According to r2SCAN+rVV10, monoclinic ScPuBr5 (scandium plutonium bromide) (P21/m) has an effective density of states at the valence band edge at 300 K of 1.4e+20 cm^-3, a VB1–VB2 splitting in the spin channel of the VBM of 0.00 eV and a depth of the opposite-spin valence-band top below the VBM of 2.77 eV.
According to r2SCAN meta-GGA, triclinic Na2LiHgF6 (sodium lithium mercury fluoride) (P1) has an effective density of states at the valence band edge at 300 K of 1.4e+20 cm^-3, a VB1–VB2 splitting in the spin channel of the VBM of 0.76 eV and a depth of the opposite-spin valence-band top below the VBM of 0.20 eV.